Calculated properties

Crystal, Case, Theory, Remark, Result
FSG dielectric (SiOF) with [F] = 7 at.% (Si₃₆F₈O₆₈), "reaction Si-O + NH3 → Si-NH2 + H-O of one molecule with one Si-O bond, one 1.61 Å Si-O bond singled out for a low TS, attacked Si center bearing 1 F and 3 O, outgoing O attached to 2 Si with its other bond 135° from the one that breaks", PBE0-D3(BJ) on r²SCAN+rVV10 geometries, the same calculation in r2SCAN+rVV10 missed its lab check on reaction energies; the glass is a bond-switching model, "reaction energy (from the free gas and the empty glass, negative if favourable) 0.18 eV"
AlClF₂* → AlF₂* + Cl* on Al/Ni-terminated NiAl(110), -, rev-vdW-DF2, this method puts whole depositions too far uphill, reaction energy (each species adsorbed separately) 0.42 eV
elementary step Pt(CH₃)₂(CO)* → Pt(CH₃)₂* + CO* on Si-terminated PtSi(011) (b < a < c setting), -, RPBE//rev-vdW-DF2, this method puts whole depositions too far uphill; a pose with a barely broken bond is lower, reaction energy (each species adsorbed separately) -0.12 eV
dissociation of adsorbed RuO(CH₂CHCH₂) into adsorbed Ru(CH₂CHCH₂) and O on Ru(0001), -, rev-vdW-DF2, this method puts whole depositions too far uphill, reaction energy (each species adsorbed separately) -0.28 eV
the reaction Al(CH3)F2* → Al(CH3)F* + F* on Rh(211), -, r²SCAN+rVV10//rev-vdW-DF2, this method puts whole depositions too far uphill; the slab's lower magnetic state isn't used, reaction energy (each species adsorbed separately) 0.69 eV
the reaction TaNI4* → TaNI3* + I* on N-terminated ε-TaN(10-11), -, rev-vdW-DF2, this method puts whole depositions too far uphill, reaction energy (each species adsorbed separately) -1.30 eV
surface reaction Al(CH₃)₂(ads) + RhCl₃(ads) → Al(CH₃)₂Cl(ads) + RhCl₂(ads) on Al/Rh-terminated RhAl(110), -, r²SCAN+rVV10//rev-vdW-DF2, this method puts whole depositions too far uphill, reaction energy (each species adsorbed separately) -0.90 eV
clean wurtzite ZnO(101̄0) surface, "etch step COF2(g) → COF (on 1 O and 1 Zn) + F (on 2 Zn) (COF2 breaking its C-F bond), simulation cell of 1.34 nm²", r²SCAN+rVV10, not checked against measurements, reaction energy (from the separated reactants to the product) -2.39 eV
clean AlAs (110), "reaction Mg (adatom) + Al (top layer) → Mg (top layer) + Al (adatom) (an adatom's exchange into the top layer), A = 1.36 nm² per surface cell", HSE06-D3(BJ)//r²SCAN+rVV10, not checked against measurements, "reaction energy 0.54 eV; reaction energy (to the product, at the best site found) -0.29 eV"
bare Mo(110), "reaction PhSH → S* + C6H5* + H* (in which further bonds part too; PhSH = benzenethiol), 1.12 nm² cell", optB88-vdW//r²SCAN+rVV10, not checked against measurements; other bonds change too, reaction energy (from the separated reactants to the adsorbed products) -5.65 eV
the reaction SiCl2SiCl3* → SiCl3* + SiCl2* on Si-terminated Mo3Si(110), -, r²SCAN+rVV10//rev-vdW-DF2, not checked against measurements, reaction energy (each species adsorbed separately) -0.56 eV
bond cleavage in MoO₂(NH₃)* yielding MoO₂(NH₂)* and H* on the Mo/N-terminated (001) facet of β-phase Mo₂N, -, optB88-vdW//rev-vdW-DF2, this method puts whole depositions too far uphill, reaction energy (each species adsorbed separately) -0.35 eV
elementary step CHCHCCCH* → CHCCCH* + CH* on Si-terminated IrSi(011) (b < a < c setting), -, optB88-vdW//rev-vdW-DF2, not checked against measurements, reaction energy (each species adsorbed separately) 1.53 eV
amorphous SiO2 with 4.1 OH per nm², "reaction O-H* + CoCp2 → O-Co(C5H5)* + CpH (CoCp2 = bis(cyclopentadienyl)cobalt) at a full inhibitor layer of acetic acid (bound by AcOH + OH* → C2H3O2* + H2O; 3.4 per nm²), less one molecule per cell,, 1.45 nm² cell", HSE06-D3(BJ)//r²SCAN+rVV10, not checked against measurements; its electronic state is in doubt; one patch of a glass that a learned potential made; the slab has a lower form, reaction energy (from the separated reactants to the separated products) 0.03 eV
hydrogenated amorphous silicon carbonitride (SiCN:H) with 39% H (modelled as Si36N22C28H54), "reaction Si-C + NH3 → Si-NH2 + H-C of one molecule with one Si-C bond, mean over 3 typical bonds", rev-vdW-DF2 on r²SCAN+rVV10 geometries, the same calculation in r2SCAN+rVV10 missed its lab check on reaction energies; the glass is a bond-switching model, "reaction energy (from the free gas and the empty glass, negative if favourable) 1.53 eV"
*Al(N(CH₃)₂)2Cl → *Al(N(CH₃)₂)2 + *Cl on Al₃Sc(111) (Al/Sc termination), -, optB88-vdW//rev-vdW-DF2, this method puts whole depositions too far uphill, reaction energy (each species adsorbed separately) 0.11 eV
the reaction SiH4* + Cl* → SiH3* + HCl* on Ru/Si-terminated CsCl-type RuSi(110), -, rev-vdW-DF2, not checked against measurements, reaction energy (each species adsorbed separately) 0.74 eV
clean (110) facet of W, "reaction [C4H4S]* + Mo(CO)6 → [C4H4S]Mo(CO)5* + CO at a full inhibitor layer of thiophene (bound by thiophene → C4H4S*; 2.7 per nm²), A = 1.48 nm² per cell", rev-vdW-DF2//r²SCAN+rVV10, not checked against measurements; other bonds change too, reaction energy (from the separated reactants to the adsorbed products) -2.01 eV; reaction energy (from the separated reactants to the separated products) 0.55 eV
"hydroxylated monoclinic ZrO2(-111), with 4.5 bridging OH per nm²", "reaction [C4H11O3P]* + Ru(tmm)(CO)3 → [C4H11O3P]Ru(tmm)(CO)2* + CO (Ru(tmm)(CO)3 = tricarbonyl(trimethylenemethane)ruthenium) at a full inhibitor layer of butylphosphonic acid (bound by BuPO3H2 + OH* → PC4H10O3* + H2O; 4.5 per nm²), 1.33 nm² cell", optB88-vdW//r²SCAN+rVV10, not checked against measurements; the reference layer relaxed to a lower form; the separated products may be too high, reaction energy (from the separated reactants to the separated products) 1.84 eV
β-Si₃N₄(0001) surface with 6.0 Cl atoms and 6.0 NH groups per nm², "reaction Cl* + SiMe3(NMe2) → NMe2* + SiMe3Cl (SiMe3(NMe2) = (dimethylamino)trimethylsilane), A = 1.50 nm² per cell", HSE06-D3(BJ)//r²SCAN+rVV10, not checked against measurements, reaction energy (from the separated reactants to the adsorbed products) -0.60 eV; reaction energy (from the separated reactants to the separated products) -0.21 eV; desorption energy of the gaseous product 0.39 eV
reaction Ir(EtCp)* → Ir(cyclo[C(CHCH3)CHCHCHCH])* + H* on Ir(211), -, optB88-vdW//rev-vdW-DF2, this method puts whole depositions too far uphill, reaction energy (each species adsorbed separately) -0.77 eV
CH₃O(ads) → CH₃(ads) + O(ads) on Al-terminated Al₃Ta(110), -, RPBE//rev-vdW-DF2, not checked against measurements, reaction energy (each species adsorbed separately) -0.74 eV
"H-covered Si(001)-2×1, with its top layer of Ge", "reaction H* + H* → H2(g) (recombinative desorption; both atoms leave one Ge atom) with both atoms from the first of two neighbouring top atoms that aren't dimerised (GeH-H and GeH-H), 2.36 nm² cell", ωB97M-V//r²SCAN+rVV10, not checked against measurements, "reaction energy (to the separated products) 1.11 eV; reaction energy (to the adsorbed products, before desorption) 1.29 eV"
SiH₂(CH₃)₂(ads) → SiH₂CH₃(ads) + CH₃(ads) on Cu(111), -, RPBE//rev-vdW-DF2, not checked against measurements, reaction energy (each species adsorbed separately) 0.65 eV
CH₃Cl(ads) → CH₃(ads) + Cl(ads) on Si-terminated NbSi₂(101̄2), -, r²SCAN+rVV10//rev-vdW-DF2, not checked against measurements, reaction energy (each species adsorbed separately) -2.19 eV
H-covered AlN(0001), "reaction Al(CH3)3(g) + H* → Al(CH3)2* + CH4(g) (exchange with a surface group; the molecule's C atom bonds to the surface group's H atom, and the rest of the molecule stays on the surface) at a surface Al atom, H on three top atoms in four, 1.00 nm² cell", HSE06-D3(BJ)//r²SCAN+rVV10, not checked against measurements; other bonds change too, "reaction energy (from the separated reactants to the separated products) -2.13 eV; reaction energy (from the separated reactants to the adsorbed products, before desorption) -2.28 eV; desorption energy of the gaseous product 0.14 eV"
dissociation of adsorbed CH₃N(CH₂)CH₃ into adsorbed CH₃N(CH)CH₃ and H on Co(0001), -, rev-vdW-DF2, not checked against measurements, reaction energy (each species adsorbed separately) -0.05 eV
"Cu₂O(100) model of the Cu native oxide, with 5.6 bridging OH sites per nm²", "reaction O-H* + HfCl4 → O-HfCl3* + HCl at a full inhibitor layer of acetic acid (bound by AcOH + OH* → C2H3O2* + H2O; 5.6 per nm²), less one molecule per cell,, A = 1.43 nm² per cell", HSE06-D3(BJ)//r²SCAN+rVV10, not checked against measurements, reaction energy (from the separated reactants to the separated products) -1.17 eV
"SiH₃I(ads) → SiH₂I(ads) + H(ads) on C54-TiSi₂(131) (Si/Ti termination, a < b < c)", -, optB88-vdW//rev-vdW-DF2, not checked against measurements, reaction energy (each species adsorbed separately) -0.44 eV
the reaction NiCl2* + SiH3* → NiCl* + SiH3Cl* on Ni/Si-terminated NiSi(111), -, RPBE//rev-vdW-DF2, this method puts whole depositions too far uphill, reaction energy (each species adsorbed separately) 0.40 eV
bare TiN(100), "reaction Ru(tmm)(CO)3 → Ru(tmm)(CO)2* + CO* (Ru(tmm)(CO)3 = tricarbonyl(trimethylenemethane)ruthenium) at a full inhibitor layer of trichloro(propyl)silane (bound by Si(nPr)Cl3 → SiC3H7Cl2* + Cl*; 1.7 per nm²), 1.78 nm² cell", rev-vdW-DF2//r²SCAN+rVV10, not checked against measurements, reaction energy (from the separated reactants to the adsorbed products) -0.31 eV
reaction Ru(Me-amd)(CO)* → Ru(CO)* + Me-amd* on Al-terminated RuAl(100), "Me-amd: N,N'-dimethylacetamidinate", r²SCAN+rVV10//rev-vdW-DF2, this method puts whole depositions too far uphill, reaction energy (each species adsorbed separately) 0.27 eV